DFT results

Rh3Te4 (No. 194) by vdW-DF-cx -> magnetic moment 0.00 μB per atom
NaYMgTeSe2 (No. 160) by DFT (r2SCAN) -> magnetic moment 0.00 μB per atom
Pr23Os7Tl4 (No. 186) by DFT-PBEsol (remark: 4f moments left out) -> magnetic moment 0.00 μB per atom
Sn3RuS4 (No. 186) by DFT (r2SCAN) -> magnetic moment 0.00 μB per atom
LuBO3 (P63/m) by PBE0 -> magnetic moment 0.00 μB per atom
bismuth ferrite (No. 33) by r2SCAN+U -> magnetic moment 0.00 μB per atom; vs measured: BiFeO3 (perovskite): saturation moment per atom 0.01 μB (in a saturating field, 5 K, weak ferromagnetism of canted antiferromagnet, epitaxial film, SQUID magnetometry)
chalcopyrite zinc tin arsenide (No. 122) by hybrid DFT (HSE06) -> magnetic moment 0.00 μB per atom
Sr2ScIrAsO3 (No. 129) by DFT (r2SCAN) -> magnetic moment 0.00 μB per atom
NaSbTeO6 (No. 34) by r2SCAN+rVV10 -> magnetic moment 0.00 μB per atom
HgCd2SeS2 (No. 156) by r2SCAN+rVV10 -> magnetic moment 0.00 μB per atom
silver indium sulfide (No. 92) by DFT (r2SCAN) -> magnetic moment 0.00 μB per atom
K2Nb2MoSi6N12 (No. 189) by DFT (r2SCAN) -> magnetic moment 0.00 μB per atom
MoBO3 (No. 167) by r2SCAN+U -> magnetic moment 0.00 μB per atom
HP-bismuth(III) oxide by r2SCANh -> magnetic moment 0.00 μB per atom
Mn2MoGe (I4/mmm) by r2SCAN+rVV10 -> magnetic moment 0.00 μB per atom
Sb2O3 (P212121) by DFT (r2SCAN) -> magnetic moment 0.00 μB per atom
Al2PS (P4/mmm) by DFT (r2SCAN) -> magnetic moment 0.00 μB per atom
Pr8YGa (No. 123) by DFT (r2SCAN) (remark: 4f moments left out) -> magnetic moment 0.00 μB per atom
NdTeCl (No. 129) by hybrid DFT (HSE06) (remark: 4f moments left out) -> magnetic moment 0.00 μB per atom
rock-salt magnesium selenide by r2SCAN+rVV10 -> magnetic moment 0.00 μB per atom
NaPtHg (No. 216) by DFT (r2SCAN) -> magnetic moment 0.00 μB per atom
monazite-type praseodymium orthovanadate by r2SCAN+U (remark: 4f moments left out) -> magnetic moment 0.00 μB per atom
Nb6SnBi (No. 200) by DFT (r2SCAN) -> magnetic moment 0.00 μB per atom
SrZn2Sb2 (No. 129) by r2SCAN+rVV10 -> magnetic moment 0.00 μB per atom